DFT results

- ruthenium zinc oxide Ru$_2$ZnO$_6$ (P4$_2$/mnm, #136): DFT-PBEsol theoretical electronic band gap 0.00 eV
- trimanganese silicide (Fm$\bar{3}$m, #225), beryllium-for-manganese substitution (next to 8 Mn), 1 of 24 replaced: PBEsol+DMFT long-time d-shell moment in the paramagnet (maximum over sites) 2.246 μB, maximum short-time (τ = 0) d-shell moment 2.710 μB
- titanium molybdenum carbide Ti$_3$MoC$_4$ (R$\bar{3}$m, #166), (11$\bar{2}$0) face, 7.6 Å thick film: DFT-HSE06 work function φ 4.05 eV
- Hf$_4$C$_2$SiGe (P$\bar{6}$m2, #187), (11$\bar{2}$0) face, 8.1 Å thick film: DFT-HSE06 D(E) averaged from about 0.2 eV below to about 0.2 eV above E$_F$ 0.370 states/eV per atom
- HfFe4Al (F-43m), neutral Fe vacancy, 24-atom cell, from the pure elements: SCAN+rVV10 (remark: doubtful: it includes the strain energy of another functional's geometry) E$_f$ 2.38 eV
- Mg-Y-Cu compound Mg$_3$YCu$_3$ (P6$_3$/m, #176), (0001) face, 4.4 Å thick film: DFT-r2SCAN average nearest-neighbour interatomic distance 2.713 Å, z$_{max}$ − z$_{min}$ of the slab's atomic positions 2.579 Å, minimum distance between any two atoms 2.700 Å
- BeAgVO4 (I-4), neutral Be interstitial, 35-atom cell: PBEsol+DMFT long-time d-shell moment in the paramagnet (maximum over sites) 1.006 μB, maximum short-time (τ = 0) d-shell moment 1.602 μB
- Fe2Co3Ni2 (R3m), Rh substituting for Co (next to 9 Co and 3 Fe), 16.7% Rh: DFT-r2SCAN length of lattice vector a 2.524 Å, mean distance between the dopant and its 12 nearest neighbours 2.573 Å, relative change in volume per atom 3.163 %
- CsAsH$_2$ (Cm, #8), (010) face, 11.9 Å thick film: SCAN+rVV10 E$_{vac}$ − E$_{CBM}$ 1.51 eV
- cobalt manganese sulfide CoMnS$_3$ (P2$_1$/m, #11), (010) face, 8.2 Å thick film: DFT (LDA) (remark: doubtful) D(E) averaged from about 0.2 eV below to about 0.2 eV above E$_F$ 0.717 states/eV per atom, spin polarisation in the vicinity of the Fermi level -17.21 %, maximum site-projected spin moment 1.929 μB
- MgPd7As2Te2 (I4/mmm), Ge substituting for As, 1 in 4: DFT-HSE06 substitution energy E$_{sub}$ 0.31 eV
- Sr-Au-In compound SrAu$_2$In (R$\bar{3}$m, #166), zinc-for-indium substitution, 1 of 8 replaced: DFT-r2SCAN D(E) averaged from about 0.4 eV below to about 0.4 eV above E$_F$ 0.441 states/eV per atom
- hafnium zirconium niobium nitride Hf$_2$Zr$_3$NbN$_6$ (P4mm, #99), carbon-for-nitrogen substitution (next to 1 Hf and 5 Zr), doped with 16.7% carbon: DFT-HSE06 D(E) averaged from about 0.4 eV below to about 0.4 eV above E$_F$ 0.224 states/eV per atom
- A15 IrCr$_3$, indium-for-iridium substitution, 1 of 8 replaced: DFT-r2SCAN substitution energy E$_{sub}$ 1.89 eV
- barium zinc germanide Ba$_3$Zn$_2$Ge$_4$, (110) surface slab, approximately 8 Å thick, indexed in the unit cell of the ordered structure: AM05 D(E) averaged from about 0.2 eV below to about 0.2 eV above E$_F$ 0.550 states/eV per atom
- ZrVCN (R$\bar{3}$m, #166): MACE-MPA-0 (machine-learned potential) cell volume per atom 10.8 Å³/atom